Simulation summary

1. gaseous Mo(CO)4(py), name: tetracarbonyl(pyridine)molybdenum: ωB97X-D3(BJ) shortest Mo–C bond length (central atom to ligand) 1.920 Å, longest centre–ligand distance r_max(Mo–C) 2.041 Å, interatomic distance d(Mo-N) 2.275 Å, C-Mo-C bond angle (min.) 87 °, maximum bond angle θ(C-Mo-C) 173 °, minimum C-Mo-N angle 93 °